DFT results

With LAK with a full core hole on r2SCAN geometries, we obtain for an O atom (neighbours Zn at 1.92 Å (which has 4 O), Zn at 1.98 Å (4 O), In at 2.03 Å (5 O)) in amorphous indium gallium zinc oxide with an atomic ratio of In:Ga:Zn = 1:3:6 (lower-energy rearrangement of defect-free quenched sample 4, with a broadening of 1 eV, photon energies calibrated to the peak measured for ZnO) (remark: not checked against measurements; a learned potential made the glass) an O K-edge absorption cross section at the 1st of 4 peaks of 0.77 Mb, an O K-edge XAS peak cross-section (peak 2 of 4) of 0.87 Mb, a peak absorption cross section σ_peak at the oxygen K edge (3rd peak out of 4) of 0.42 Mb and an O K-edge XAS peak cross-section (peak 4 of 4) of 0.41 Mb.